Computed values

At the r²SCAN level, TiSiS2 in Pmm2 shows a D(E<sub>F</sub>) of 0.163 states/eV per atom and a ⟨v<sub>F</sub>⟩ of 3.957 10⁵ m/s.
At the revTPSS level, trigonal GeSi<sub>5</sub> in P3m1, #156 shows a calculated E<sub>g</sub> of 0.48 eV.
According to TPSS, tetragonal SrMoN<sub>2</sub> in P4/nmm, #129 (under an applied pressure of 20 GPa) has a net spin moment of 0.20 Bohr magnetons per atom.
According to PET-OMAD-S (machine-learned potential), orthorhombic Al<sub>2</sub>In<sub>2</sub>NAs<sub>2</sub>Sb in Pmm2, #25 has a B<sub>0</sub> of 68 GPa.